DFT results

Q: What does r2SCAN+rVV10 give for one Kr atom in amorphous SiO₂ structure of typical density obtained via bond-switching moves (at one cell's bottleneck, in a ring of 7 Si and 7 O atoms, centred 2.22 Å from the nearest atom of the undisturbed glass, closest contact Kr to O 2.69 Å) (remark: this method missed its lab check on average over such films; the glass is a bond-switching model)?
A: The bottleneck energy of the easiest permeation path through the glass, relative to the permeant in vacuum is 2.00 eV, the bottleneck energy of the easiest diffusion path through the glass, relative to the most stable site is 2.32 eV and the ZPE correction to the permeation barrier is 0.02 eV.